compound  symmetry  measured  functional  result
Sr2CuO3  Immm  -  r2SCAN+U  theoretical density 5.47 g/cm3; energy above the lowest-energy combination of other phases -30 meV atom⁻¹
C11H9BN2F4  P1  -  r2SCAN+rVV10  theoretical density 1.61 g/cm3; energy above the lowest-energy combination of other phases 514 meV atom⁻¹; cohesive energy E_c 4.92 eV per atom
γ′-V₂O₅  #62  V2O5 (Pmmn): density = 3.357 g/cm³, cohesive energy = 5.68 eV per atom (atomization enthalpy at 298 K, from measured heats, thermochemical cycle)  r2SCAN+rVV10  theoretical density 3.29 g/cm3; energy above the lowest-energy combination of other phases 28 meV atom⁻¹; cohesive energy E_c 5.92 eV per atom
PbYBiZrO6  P2/c  -  r2SCAN+rVV10  theoretical density 7.63 g/cm3; energy above the lowest-energy combination of other phases 60 meV atom⁻¹; cohesive energy E_c 5.95 eV per atom
PbBi2Si3O9(TeO3)  P213  -  r2SCAN meta-GGA  theoretical density 6.28 g/cm3; energy above the lowest-energy combination of other phases 25 meV atom⁻¹; cohesive energy E_c 5.14 eV per atom
Li₃Mn₃Ge₂  #115  -  r2SCAN meta-GGA  theoretical density 4.79 g/cm3; energy above the lowest-energy combination of other phases 69 meV atom⁻¹; cohesive energy E_c 3.02 eV per atom; total DOS at the Fermi energy 0.19 per eV per atom
Li₂Nb₂Rh₂TlIn  #115  -  r2SCAN+rVV10  theoretical density 9.56 g/cm3; energy above the lowest-energy combination of other phases 58 meV atom⁻¹; cohesive energy E_c 4.51 eV per atom
Na₂CuTiO₄  #15  -  r2SCAN+U  theoretical density 4.33 g/cm3; energy above the lowest-energy combination of other phases 32 meV atom⁻¹